Simulation summary

DFT (r2SCAN) predicts that Ti on the Si site at the (110) twin boundary in MnP-type NiSi (solute replacing Si at 1.0 Å from the GB plane, coverage of 1 atom per 0.68 nm²) (remark: not checked against measurements) has a segregation energy from a substitutional site in bulk NiSi (negative if bound) of -0.01 eV.